DFT results

Compound	Symmetry	Method	Result
NaTlF4	P3121	r2SCAN	average Bader volume of Na 8.2 Å^3; average Bader volume of Tl 14.3 Å^3; average Bader volume of F 14.2 Å^3
ScMgNiGa	F-43m	r2SCAN	average Bader volume of Sc 11.3 Å^3; average Bader volume of Mg 5.7 Å^3; average Bader volume of Ni 22.6 Å^3; average Bader volume of Ga 25.3 Å^3
Ba3 Cu1 In1	#12	r2SCAN	average Bader volume of Ba 41.0 Å^3; average Bader volume of Cu 31.2 Å^3; average Bader volume of In 59.0 Å^3
Pt4 Si3 Y2 Zn1	#115	r2SCAN	average Bader volume of Y 14.9 Å^3; average Bader volume of Pt 23.8 Å^3; average Bader volume of Zn 12.3 Å^3; average Bader volume of Si 12.1 Å^3
F6 Li1 Mg1 Sc1	#102	r2SCAN	average Bader volume of Li 3.0 Å^3; average Bader volume of Mg 4.5 Å^3; average Bader volume of Sc 8.1 Å^3; average Bader volume of F 14.4 Å^3
C9H16B10O	#2	r2SCAN+rVV10	average Bader volume of C 10.0 Å^3; average Bader volume of H 9.4 Å^3; average Bader volume of B 5.9 Å^3; average Bader volume of O 15.3 Å^3
ScHfNi10	Pmmm	r2SCAN	average Bader volume of Sc 10.7 Å^3; average Bader volume of Hf 13.5 Å^3; average Bader volume of Ni 12.5 Å^3
Ca6 P1 Sr2	#225	r2SCAN	average Bader volume of Sr 36.1 Å^3; average Bader volume of Ca 31.2 Å^3; average Bader volume of P 48.5 Å^3
PbZr2O2	I4/mmm	r2SCAN	average Bader volume of Pb 32.3 Å^3; average Bader volume of Zr 13.4 Å^3; average Bader volume of O 11.2 Å^3
NaBi3O4Cl2	Amm2	r2SCAN	average Bader volume of Na 9.1 Å^3; average Bader volume of Bi 20.0 Å^3; average Bader volume of O 13.8 Å^3; average Bader volume of Cl 30.6 Å^3
Ag2 Au3 Zn6	#65	r2SCAN	average Bader volume of Ag 16.7 Å^3; average Bader volume of Au 21.4 Å^3; average Bader volume of Zn 13.4 Å^3
CeMgPt	P-62m	r2SCAN	average Bader volume of Ce 22.3 Å^3; average Bader volume of Mg 7.8 Å^3; average Bader volume of Pt 38.1 Å^3
O3 W1	#185	r2SCAN	average Bader volume of W 8.9 Å^3; average Bader volume of O 14.7 Å^3
Ir1 Pd1 Sc2	#123	r2SCAN	average Bader volume of Sc 10.1 Å^3; average Bader volume of Ir 26.0 Å^3; average Bader volume of Pd 22.4 Å^3
As1 Se7 Sn4	#8	r2SCAN+rVV10	average Bader volume of Sn 21.6 Å^3; average Bader volume of As 18.8 Å^3; average Bader volume of Se 29.7 Å^3
Tl2GdP2S7	C2/m	r2SCAN+rVV10	average Bader volume of Tl 31.7 Å^3; average Bader volume of Gd 16.9 Å^3; average Bader volume of P 9.9 Å^3; average Bader volume of S 28.2 Å^3
beta-ZnC2O4	-	r2SCAN	average Bader volume of Zn 9.4 Å^3; average Bader volume of C 3.8 Å^3; average Bader volume of O 13.9 Å^3
Mg3 Ni1 O4	#221	r2SCAN+U	average Bader volume of Mg 4.4 Å^3; average Bader volume of Ni 8.7 Å^3; average Bader volume of O 13.0 Å^3
Ag1 O12 P3 V2	#167	r2SCAN+U	average Bader volume of Ag 20.6 Å^3; average Bader volume of V 6.7 Å^3; average Bader volume of P 2.8 Å^3; average Bader volume of O 15.0 Å^3
C16H26Cl4N2O8Pt	P-1	r2SCAN+rVV10	average Bader volume of N 8.4 Å^3; average Bader volume of H 4.4 Å^3; average Bader volume of Pt 21.0 Å^3; average Bader volume of C 8.5 Å^3; average Bader volume of O 17.3 Å^3; average Bader volume of Cl 27.6 Å^3
Li5 O5 Re1	#12	r2SCAN	average Bader volume of Li 3.1 Å^3; average Bader volume of Re 10.2 Å^3; average Bader volume of O 15.4 Å^3
Ca1 Cs1 N3 O6	#146	r2SCAN	average Bader volume of Cs 34.1 Å^3; average Bader volume of Ca 12.1 Å^3; average Bader volume of N 10.4 Å^3; average Bader volume of O 15.3 Å^3
ordered Sr0.5Ca0.5Ga2	#44	r2SCAN	average Bader volume of Sr 19.2 Å^3; average Bader volume of Ca 15.1 Å^3; average Bader volume of Ga 24.8 Å^3
Br4 Hg1 Li1 Rb1	#11	r2SCAN+rVV10	average Bader volume of Rb 29.4 Å^3; average Bader volume of Li 3.7 Å^3; average Bader volume of Hg 23.7 Å^3; average Bader volume of Br 38.9 Å^3
Ba1 O3 Sb1	#148	r2SCAN	average Bader volume of Ba 22.9 Å^3; average Bader volume of Sb 11.7 Å^3; average Bader volume of O 13.9 Å^3
Hf1 Pt2 Y2	#127	r2SCAN	average Bader volume of Y 15.9 Å^3; average Bader volume of Hf 21.1 Å^3; average Bader volume of Pt 29.7 Å^3
Cu1 Mg5 Pt4	#123	r2SCAN	average Bader volume of Mg 5.2 Å^3; average Bader volume of Pt 26.2 Å^3; average Bader volume of Cu 22.8 Å^3
Ca1 Fe1 La3	#221	r2SCAN	average Bader volume of Ca 28.1 Å^3; average Bader volume of La 38.8 Å^3; average Bader volume of Fe 29.1 Å^3
Al1 P1 S4	#16	r2SCAN+rVV10	average Bader volume of Al 5.2 Å^3; average Bader volume of P 10.6 Å^3; average Bader volume of S 33.9 Å^3
Y2Pd9Ag	P4/mmm	r2SCAN	average Bader volume of Y 13.0 Å^3; average Bader volume of Pd 17.6 Å^3; average Bader volume of Ag 15.4 Å^3
Ca4ZnIn2	R-3m	r2SCAN	average Bader volume of Ca 17.5 Å^3; average Bader volume of Zn 32.0 Å^3; average Bader volume of In 57.5 Å^3
Rb2BaNpS4	P2/m	r2SCAN+rVV10	average Bader volume of Rb 29.3 Å^3; average Bader volume of Ba 26.9 Å^3; average Bader volume of Np 20.2 Å^3; average Bader volume of S 35.1 Å^3